Calculated properties

(010) Al5 Cu2 surface [P-1], 5.7-Å-thick slab | PBE+D3(BJ) | near-Fermi-level density of states (DOS, window half-width ≈ 0.2 eV) 0.421 states/eV per atom
Cd1 Mg1 S5 Zn3 [R3m] | LDA | cell volume per atom 20 A^3/atom
(11-20) Al4 Cu1 Ru1 surface [R-3m], 8.1-Å-thick slab | LDA | ⟨dNN⟩ 2.437 angstrom | distance between the top and bottom atomic planes of the slab 6.157 angstrom | shortest interatomic distance 2.401 angstrom
Br1 Cl5 Ge1 Hg1, atomically thin sheet | PBEsol | ΔEf -0.8 eV/atom
Al2 Ga5 In1 P6 Sb2 [Fmm2] | r2SCAN | effective mass of electrons 0.16 m_0
(11-20) Mo1 N2 Nb1 surface [P-6m2], 5.8-Å-thick slab | PBE (remark: doubtful: it includes the strain energy of another functional's geometry) | E_surf 2.3 J m-2
PtNiGe [Pmmn], (100) surface, 5.6 Å film | PBE | electron work function 4.9 eV
(110) Co1 Ni1 Pt2 surface [Pmmm], 4.3-Å-thick slab | PBEsol | ⟨dNN⟩ 2.530 angstrom | distance between the top and bottom atomic planes of the slab 2.164 angstrom | shortest interatomic distance 2.486 angstrom